Computed values

ScMg3 (No. 221) was studied in DFT (r2SCAN), where its minimum Sc–Mg interatomic distance equals 3.19 angstrom.
Within r²SCAN+rVV10, Sr(OH)I·4H2O (No. 2) is found to have a minimum O–H interatomic distance of 0.97 angstrom, a minimum H–I interatomic distance of 2.55 angstrom and a minimum Sr–O interatomic distance of 2.56 angstrom.
Within DFT (r2SCAN), Sc3Pt2Zn (No. 164) is found to have a minimum Sc–Pt interatomic distance of 2.76 angstrom and a minimum Sc–Zn interatomic distance of 2.86 angstrom.
Within DFT (r2SCAN), Y2PdSi3 (No. 44) is found to have a shortest Si–Si distance of 2.32 angstrom, a minimum Pd–Si interatomic distance of 2.34 angstrom and a minimum Y–Si interatomic distance of 3.05 angstrom.
Within DFT (r2SCAN), La3WO6Cl3 (No. 176) is found to have a minimum W–O interatomic distance of 1.93 angstrom, a minimum La–O interatomic distance of 2.44 angstrom and a minimum La–Cl interatomic distance of 2.98 angstrom.
Within DFT (r2SCAN), Zr3Co6P5 (No. 59) is found to have a minimum Co–P interatomic distance of 2.18 angstrom and a minimum Zr–P interatomic distance of 2.74 angstrom.
BaAg6Sn2 (No. 123) was studied in DFT (r2SCAN), where its minimum Ag–Sn interatomic distance equals 2.81 angstrom, its shortest Ag–Ag distance equals 2.86 angstrom and its minimum Ba–Sn interatomic distance equals 3.70 angstrom.
Within r²SCAN+rVV10, RbGeH2 (No. 5) is found to have a minimum Ge–H interatomic distance of 1.60 angstrom and a minimum Rb–H interatomic distance of 2.86 angstrom.
Within r²SCAN+rVV10, NaAgTeSe3 (P21/m) is found to have a minimum Ag–Se interatomic distance of 2.65 angstrom, a minimum Te–Se interatomic distance of 2.69 angstrom and a minimum Na–Se interatomic distance of 2.87 angstrom.
Cs2MgPu2S6 (C2/m) was studied in r²SCAN+rVV10, where its minimum Mg–S interatomic distance equals 2.66 angstrom, its minimum Pu–S interatomic distance equals 2.69 angstrom and its minimum Cs–S interatomic distance equals 3.47 angstrom.
Within DFT (r2SCAN), CaNbVO6 (No. 163) is found to have a minimum V–O interatomic distance of 1.87 angstrom, a minimum Nb–O interatomic distance of 1.98 angstrom and a minimum Ca–O interatomic distance of 2.38 angstrom.
Within DFT (r2SCAN), CsCN5 (P21/c) is found to have a shortest N–N distance of 1.26 angstrom, a minimum C–N interatomic distance of 1.34 angstrom and a minimum Cs–N interatomic distance of 3.24 angstrom.
Within DFT (r2SCAN), W2RhB2 (No. 71) is found to have a shortest B–B distance of 1.79 angstrom, a minimum Rh–B interatomic distance of 2.18 angstrom and a minimum W–B interatomic distance of 2.33 angstrom.
AgCu2PdF8 (No. 12) was studied in r²SCAN+U, where its minimum Cu–F interatomic distance equals 1.90 angstrom, its minimum Ag–F interatomic distance equals 2.10 angstrom and its minimum Pd–F interatomic distance equals 2.10 angstrom.
RbK2Sn2Cl7 (No. 44) was studied in r²SCAN+rVV10, where its minimum Sn–Cl interatomic distance equals 2.52 angstrom, its minimum K–Cl interatomic distance equals 2.93 angstrom and its minimum Rb–Cl interatomic distance equals 3.41 angstrom.
Fe3Co3Si2 (No. 47) was studied in DFT (r2SCAN), where its minimum Fe–Co interatomic distance equals 2.41 angstrom, its minimum Fe–Si interatomic distance equals 2.41 angstrom and its minimum Co–Si interatomic distance equals 2.42 angstrom.